PBE0-D3(BJ) on r2SCAN+rVV10 geometries gives the reaction In-O + NH3 → In-NH2 + H-O of one molecule with one In-O bond in amorphous InGaZnO4 (at one 2.27 Å bond picked for a low product, with the attacked In bonded to 5 O, and the leaving O to 1 Ga, 2 Zn and 1 In at angles of 90°, 95° and 118° to the bond) (remark: barely checked against measurements; a learned potential made the glass; other bonds change too; probably about 0.2 eV too low, to judge by coupled cluster on molecules; the search is unsure in glasses with a metal; includes the molecule's move from another atom, where it may react more easily; the attacked bond doesn't fully break) an activation energy relative to the molecule's lowest-energy state next to the bond of 1.81 eV.

hybrid DFT (HSE06) predicts that O interstitial near the a-Al$_2$O$_3$/β-Ga$_2$O$_3$($\bar{2}$01) interface (0.7 Å into the β-Ga2O3 from interface 1, bonded to 1 Al + 1 Ga + 1 O at charge +1, bonded to 3 Al at charge -2) (remark: one site in one model; the defect moves or rebonds away from this site; its depth differs with its charge; this method missed its lab check) has a Fermi contact coupling of 17O at the atom carrying the most spin, charge state -1 of -50.8 MHz.

r2SCAN+rVV10 predicts that the band of the symmetric C-H stretch of CH3 bonded to O (3 modes per cell) at the reacting site before the step O-Hf(OMe)3* → O-HfH(OMe)2* + H2C=O (earlier: Hf(OMe)4 monomer binds at O-H and loses OMe as MeOH) on (101) surface of α-cristobalite SiO$_2$ with 4.9 Q³ silanols/nm² (cell area 1.6 nm²) has an average bond length for the stretching mode of 1.095 Å and a Cartesian interatomic force constant along the bond of 29.1 eV/Å².

hybrid DFT (HSE06) gives a Si vacancy near the SiO$_2$/SiC (4H) interface on the polar faces, structure model 3 (4H-SiC(0001) Si face against SiO$_2$, interface 1, 5.8 Å into the 4H-SiC, 4 C nearest neighbours) (remark: one site in one model; one charge is only metastable; this method missed its lab check) an E$_{opt}$(-3 → -4) above E$_V$ of 4H-SiC of 3.86 eV, a lattice relaxation energy following the vertical -3 → -4 transition of 0.38 eV, an E$_{opt}$(-4 → -3) above E$_V$ of 4H-SiC of 3.09 eV, a lattice relaxation energy following the vertical -4 → -3 transition of 0.39 eV and a configuration coordinate displacement ΔQ for the -3/-4 transition of 1.2 amu^½ Å.

r2SCAN+rVV10//rev-vdW-DF2 gives the reaction MoCl5(g) + 9/4 Si2H6(g) → MoSi2(s) + 5/2 SiCl2(g) + 27/4 H2(g) (remark: this method missed its lab check, putting depositions too far uphill) a ΔE$_{elec}$ of reaction of -1.13 eV, a free energy of reaction, ΔG$_r$, at 200 °C and a partial pressure of 1 bar for each gas of -4.73 eV, a free energy of reaction, ΔG$_r$, at 300 °C and a partial pressure of 1 bar for each gas of -5.40 eV and a free energy of reaction, ΔG$_r$, at 400 °C and a partial pressure of 1 bar for each gas of -6.07 eV.

r2SCAN-D4/SMD//B3LYP-D4 gives the breaking of Si-C in SiH-CH$_2$ at a Si$_4$(CH$_2$)$_6$ cage corner, with H on all other corners, by OH⁻ in water, as a cluster model of SiC (3 more waters included explicitly, 1 mol dm⁻³ etchant, proceeds directly with no adduct) (remark: this method missed its lab check) a complexation free energy at 25 °C (reactant complex minus separated reactants) of 32.5 kJ/mol, a Gibbs energy of the first transition state relative to the separated reactants (Si-O forms and Si-C breaks, 25 °C) of 134.4 kJ/mol, a ΔG of the intermediate vs. separated reactants (bond broken, new group bound to the center, 25 °C) of 110.8 kJ/mol, a Gibbs free energy change from the isolated reactants to the second transition state (hydrogen transfer) at 25 °C of 110.4 kJ/mol and a ΔG$_{PC}$ relative to isolated reactants (T = 25 °C) of -68.3 kJ/mol.

optB88-vdW//rev-vdW-DF2 predicts that H$_2$O* → OH* + H* on Mo(110) already carrying 2.9 × 10¹⁴ (CH$_3$)$_3$CN/cm² (surface cell area 1.75 nm²) (remark: the same calculation in rev-vdW-DF2 missed its lab check on clean surfaces' barriers; any barrier to entering the layer is left out) has a transition-state energy relative to the gas-phase reactant of -0.19 eV.

optB88-vdW//rev-vdW-DF2 gives the reaction SiH2Cl2* → SiHCl2* + H* on Ni/Si-terminated NiSi(111) precovered with 1.9 Me-amd per nm² (1.54 nm² cell, Me-amd: N,N'-dimethylacetamidinate) (remark: the same calculation in rev-vdW-DF2 missed its lab check on clean surfaces' barriers; an adsorbed state may be short-lived; the barrier may be too high, as the path starts above the reactants' lowest state; the layer rearranges into a higher form than its reference, and a lower one may exist; the search may have missed a lower arrangement of the layer; the saddle is mainly another motion than the bond's breaking) a barrier height from the adsorbed reactant to the transition state of 0.54 eV.

hybrid DFT (HSE06) predicts that an O vacancy near the amorphous SiO$_2$/β-Ga$_2$O$_3$(010) interface (layer: amorphous SiO$_2$, distance from interface 1: 5.8 Å, bonded atoms: 2 Si) (remark: one site in one model) has a total spin moment in charge state 0 of 0.00 Bohr magnetons and a d(Si–Si), shortest across the vacancy in the 0 charge state of 2.41 Å.

HSE06 + one-dimensional multiphonon theory gives Ta on Hf's site next to interstitial H in monoclinic HfO2 (P21/c) (net spin 1 μB at charge +1 and 0 μB at charge 0, in a metastable form at charge +1) (remark: one charge is never the lowest (negative U); a lower electronic state was found; one vibration describes it poorly; the host also self-traps holes; such values missed their lab check badly, and real capture can be far faster) a direct non-radiative multiphonon capture cross-section for holes at 300 K, defect initially in charge state 0 of 1e-17 cm², a direct non-radiative multiphonon capture cross-section for holes at 150 K, defect initially in charge state 0 of 1.1e-17 cm², a direct non-radiative multiphonon capture cross-section for holes at 450 K, defect initially in charge state 0 of 1.4e-17 cm², a nonradiative hole capture coefficient at 300 K, direct multiphonon emission, for a centre initially in charge state 0 of 6.9e-11 cm³/s and an activation energy of the hole capture cross section near 300 K for charge state 0 of 0.01 eV.

rev-vdW-DF2 gives the band of the C-H stretch of CH bonded to two C and two Co (one mode per cell) at the reacting site after the step aniline → NHPh* + H* (aniline dissociates at a bond to H) on Co(0001) (clean) (cell area 0.8 nm²) (remark: the product may have lower forms) an average bond length for the stretching mode of 1.109 Å.

DFT (PBEsol) predicts that polar orthorhombic (Pca21) HfO2 with Y on 12.5% of the cation sites and compensating vacancies on 3.12% of the O sites ((001) film at -2% biaxial strain, one quasi-random Hf28Y4O62 cell, uniform polarization reversal through the tetragonal structure) (remark: the same calculation in r2SCAN+rVV10 missed its lab check; real films switch at far lower fields) has an E$_c$,int from the path's maximum slope, forward direction of 7.7 MV/cm and an intrinsic E$_c$ from the steepest slope of the path (backward) of 3.9 MV/cm.